DFT (r2SCAN) run on amorphous InGaZnO4 generated with a cooling rate of 3 K/ps, O atom (bonded to 1 In and 2 Ga; 2.65 Å from the defect) at an O vacancy (charge +2; the missing O was bonded to 2 In and 2 Ga; nearest metals Ga at 2.0 Å, Ga at 2.3 Å, In at 2.5 Å, In at 2.5 Å and Ga at 3.0 Å) (remark: not checked against measurements; a learned potential made the glass; without the cell's charged background, about 0.2 eV higher per unit of positive charge; with the core hole its sign may differ) finished: O 1s XPS binding energy shift (initial-state approximation) referenced to the mean of all O sites in the defect-free film = 0.57 eV, initial-state oxygen 1s core-electron binding energy minus that of the same atom without the defect = 0.32 eV
DFT (r2SCAN) run on amorphous In-Ga-Zn-O (In:Ga:Zn = 5:1:6), O atom (bonded to 2 In, 1 Ga and 1 Zn; 3.19 Å from the defect) at interstitial H (charge -1; as H on metal; nearest metals In at 1.9 Å, In at 2.0 Å, In at 2.2 Å, Zn at 2.9 Å and In at 3.5 Å) (remark: not checked against measurements; a learned potential made the glass; usually not the lowest form at this charge; includes a lasting rearrangement of the glass; without the cell's charged background, about 0.2 eV higher per unit of positive charge; with the core hole its sign may differ) finished: O 1s XPS binding energy shift (initial-state approximation) referenced to the mean of all O sites in the defect-free film = 0.58 eV, initial-state oxygen 1s core-electron binding energy minus that of the same atom without the defect = -0.06 eV